Simulation summary

GGA-PBEsol run on tetragonal Co2NiAl3(101) in P4/mmm, No. 123, 10.7 Å thick film finished: WF = 4.19 eV
GGA-PBEsol run on orthorhombic RuCo5Al6(010) in Cmmm, No. 65, 18.1 Å thick film finished: WF = 4.92 eV
GGA-PBEsol run on PdZrSb2, (100) slab, slab thickness of about 8 Å, indexed in the ordered cell, Sb atoms nearest the surface replaced with Sn finished: WF = 4.26 eV
HSE run on cubic Hf2MoPd(110) in Fm-3m, No. 225, 11.5 Å thick film finished: WF = 4.24 eV
HSE12s run on Ni2Sn3, (0001) slab, around 12 angstroms thick, outermost tin swapped out for indium finished: WF = 3.80 eV
GGA-PBEsol run on NiAsO4 in I41md, (100) surface, 9.3 Å film finished: WF = 7.06 eV
GGA-PBEsol run on tetragonal Sc3Cu2(101) in P4/mmm, No. 123, 12.6 Å thick film finished: WF = 3.69 eV
r²SCAN run on cubic Ni6In2N(111) in Fm-3m, No. 225, 4.3 Å thick film finished: WF = 4.81 eV
r2SCAN+SOC run on V3GaC in Cmcm, (110) surface, 11.3 Å film finished: WF = 3.68 eV
r²SCAN run on hexagonal Y3NiCu2Al3(10-10) in P-62m, No. 189, 18.0 Å thick film finished: WF = 2.96 eV
DFT-LDA run on tetragonal Mn2B(100) in I4/mcm, No. 140, 7.5 Å thick film (remark: doubtful: the pseudopotential, basis or grid may have caused an error) finished: WF = 2.97 eV
r²SCAN run on PdTl2 in I4/mcm, (101) surface, 8.7 Å film finished: WF = 3.88 eV
HSE run on MgNbCo2, (110) slab, thickness t ≈ 9 Å (remark: doubtful) finished: WF = 4.19 eV
r²SCAN run on orthorhombic Ti2Pd3(010) in Cmcm, No. 63, 9.4 Å thick film (remark: doubtful) finished: WF = 4.39 eV
optPBE-vdW run on CaMg2Rh in Pnma, (010) surface, 3.9 Å film finished: WF = 3.32 eV
r²SCAN run on tetragonal ZrNi2Si2(100) in I4/mmm, No. 139, 11.2 Å thick film finished: WF = 4.64 eV
r²SCAN run on orthorhombic La3Pt3Ni(100) in Imm2, No. 44, 10.1 Å thick film finished: WF = 3.30 eV
r²SCAN run on tetragonal CaIn2Ir4Sn4(001) in I-42m, No. 121, 9.6 Å thick film finished: WF = 4.69 eV
r²SCAN run on rhombohedral CoCuSn4(11-20) in R-3m, No. 166, 4.4 Å thick film finished: WF = 4.36 eV
r2SCAN+rVV10 run on TaB2 in I41/amd, (100) surface, 6.4 Å film finished: WF = 5.32 eV [expt.: TaB2 (P6/mmm): work function 4.06 eV (extrapolated to 0 K from linear high-temperature dependence)]
HSE run on CaHg2 in P6/mmm, (11-20) surface, 4.9 Å film finished: WF = 3.38 eV
r2SCAN+SOC run on michenerite (PdBiTe), (001) surface plane, 10.0 Å thick film finished: WF = 4.43 eV
GGA-PBEsol run on hexagonal TaW3N4(11-20) in P-6m2, No. 187, 7.2 Å thick film finished: WF = 4.52 eV
r2SCAN+SOC run on tetragonal ScHf2Si2(100) in P4/mbm, No. 127, 3.5 Å thick film finished: WF = 3.55 eV
HSE run on tetragonal Co2TlSe2(101) in I4/mmm, No. 139, 3.6 Å thick film (remark: doubtful) finished: WF = 4.89 eV
HSE run on orthorhombic Sn3CuO4 in Amm2, No. 38, nanosheet, 1L (remark: doubtful) finished: WF = 4.73 eV
GGA-PBEsol run on cubic NiBi2(110) in Pa-3, No. 205, 9.2 Å thick film finished: WF = 4.08 eV
MVS run on tetragonal BaMg2Si2(100) in I4/mmm, No. 139, 6.9 Å thick film finished: WF = 3.50 eV
GGA-PBEsol run on hexagonal Zr2MoB6(10-10) in P6/mmm, No. 191, 13.9 Å thick film finished: WF = 4.23 eV
r2SCAN+SOC run on W4Rh5Zn in P4/mmm, (110) surface, 7.8 Å film finished: WF = 4.73 eV
r²SCAN run on Mn3Sn2, (10-11) slab, around 9 angstroms thick, outermost tin swapped out for gallium (remark: doubtful: the result may owe much to the strain of another method's geometry) finished: WF = 4.34 eV
GGA-PBEsol run on Ca3Sn in P63/mmc, (0001) surface, 8.3 Å film (remark: doubtful) finished: WF = 3.03 eV